First-principles data

the step with initial state cyclo[C(C(CH₂)(CH₃))CH(O)CHC(CH₂)CHCH]* and final state cyclo[C(C(CH₂)₂)CH(O)CHC(CH₂)CHCH]* + H* on Ru (0001) was studied in optB88-vdW//rev-vdW-DF2 (remark: not checked against measurements), where its reaction energy (each species adsorbed separately) equals -0.60 eV. Mo(PF)F(ads) → Mo(PF)(ads) + F(ads) on the Mo(110) surface was studied in rev-vdW-DF2 (remark: this method puts whole depositions too far uphill), where its reaction energy (each species adsorbed separately) equals 0.33 eV.